| Compound | Space group | System | Method | Remark | Result | measured |
|---|---|---|---|---|---|---|
| YSc2In3N6 | P4/mmm | neutral vacancy on the N sublattice (next to 6 In), relative to the pure elements, supercell of 48 atoms | DFT (r2SCAN) | doubtful | energy of formation 1.81 eV | - |
| RuRh2Pt | I-4m2 | - | DFT (PBEsol) | - | lowest ω_opt(Γ) (< 0 if imaginary) 165.8 cm^-1 | - |
| Ag2RuBr6 | - | neutral vacancy on the Ag sublattice in a sheet, supercell of 36 atoms | DFT (r2SCAN) | - | computed E_gap (HOMO-LUMO) 0.038 eV | - |
| Cd4SeS2Te | Cm | - | DFT-LDA | doubtful: the gap is so narrow that the bands may be inverted | electron effective mass 0.06 mₑ | - |
| ZrTi2MoN2 | P2/m | B at the N position (next to 4 Ti and 2 Zr), 1/8 substitution | DFT (r2SCAN) | - | a-axis length 4.896 angstrom; cell length b 3.077 angstrom; c 10.54 angstrom; average distance from the dopant site to its 6 nearest neighbors 2.199 angstrom; ΔV_atom/V_atom 1.859 % | - |
| Hf3ZrPt4Al2Bi2 | C2 | - | DFT (r2SCAN) | - | density 12.30 g/cm³; mean nearest-neighbour distance 2.664 angstrom; a-axis length 8.957 angstrom; cell length b 12.64 angstrom; c 6.330 angstrom; conventional unit-cell parameter β 134.9 ° | - |
| FeTeSe | P2/m | neutral vacancy on the Se sublattice, supercell of 24 atoms | DFT (r2SCAN) | doubtful: the moment doesn't fit the electron count, so bands are partly filled on this k-mesh | computed E_gap (HOMO-LUMO) 0.000 eV | - |
| ZnCu3S4 | P-43m | - | PET-OMAD-S (machine-learned potential) | - | polycrystalline shear modulus in the Voigt-Reuss-Hill approximation 15.76 GPa; VRH-averaged elastic modulus E 44.62 GPa; frequency of the highest optical mode at Γ in the computed cell 316.1 cm^-1; ΔH_mix relative to ZnS (F-43m) and CuS (F-43m) 40.24 meV atom⁻¹; ν_H 0.415; v_L (polycrystal) 4.871 km/s | - |
| ScNi2 | Fd-3m | Zn substituting for Ni, 25% Zn | vdW-DF-cx | - | electronic density of states near the Fermi level (within about 0.4 eV) 0.679 states/eV per atom | - |
| TaMnPt6 | P4/mmm | - | DFT (PBEsol) | - | net spin moment 0.59 μB per atom | - |
| Na5H4F | C2/m | - | hybrid DFT (HSE06) | - | separation of the closest pair of atoms 2.352 angstrom | - |
| (100)-oriented CaMgGe surface | Pnma | 18.5 Å thick film | optB86b-vdW | - | ionization energy 2.35 eV | - |
| Ir5RhAl6 | Cmmm | neutral Rh antisite on the Ir site (site 2 of 3), supercell of 36 atoms | r²SCAN+SOC | - | electronic density of states near the Fermi level (within about 0.4 eV) 0.273 states/eV per atom | - |
| CoPt5 | P-62m | Al at the Pt position (next to 2 Co and 10 Pt), 1/30 substitution | DFT (r2SCAN) | - | ΔE_sub -2.83 eV | - |
| Ir5Al6 | Immm | - | SevenNet-0 (machine-learned potential) | without LO-TO splitting | highest-frequency Γ mode without LO–TO splitting 353 cm^-1 | - |
| Hf3Ge2 | P4/mbm | Ru at the Hf position (6-fold site), 1/18 substitution | DFT (r2SCAN) | - | electronic density of states near the Fermi level (within about 0.4 eV) 0.567 states/eV per atom | - |
| AlGa2Se3 | P-1 | - | PET-OMat-S+D3(BJ) (machine-learned potential) | - | polycrystalline shear modulus in the Voigt-Reuss-Hill approximation 17.12 GPa; VRH-averaged elastic modulus E 42.40 GPa; frequency of the highest optical mode at Γ in the computed cell 377.4 cm^-1; ΔH_mix relative to GaSe (R-3m) and AlSe (R-3m) -12.43 meV atom⁻¹; ν_H 0.238 | - |
| LaHfP2 | R-3m | neutral vacancy on the Hf sublattice, supercell of 28 atoms | DFT (r2SCAN) | - | mean radial displacement of the defect's first coordination shell (positive outward) 0.107 angstrom; displacement d_max of the most displaced host atom 0.117 angstrom | - |
| W2MoVSe8 | Pmm2 | - | r²SCAN+rVV10 | - | a-axis length 3.306 angstrom; cell length b 12.93 angstrom; c 5.737 angstrom | - |
| low-temperature orthorhombic NaCN | Pmmn | - | DFT (r2SCAN) | - | E_f -0.33 eV/atom | NaCN (III): formation enthalpy = -21.46 kcal/mol |
| Pt2Pd3Zn2 | C2/m | - | DFT (r2SCAN) | - | V/N 14.6 Å³/atom | - |
| PdNi2B | Cmcm | Cl at the B position, 1/6 substitution | DFT (r2SCAN) | - | electronic density of states near the Fermi level (within about 0.4 eV) 0.769 states/eV per atom | - |
| HfNb3CN2 | C2 | V substituting for Nb (site 3 of 3), 1 in 15 | hybrid DFT (HSE06) | - | electronic density of states near the Fermi level (within about 0.4 eV) 0.321 states/eV per atom | - |
| Rb2HOCl | P21/m | - | hybrid DFT (HSE06) | - | computed energy band gap 5.13 eV | - |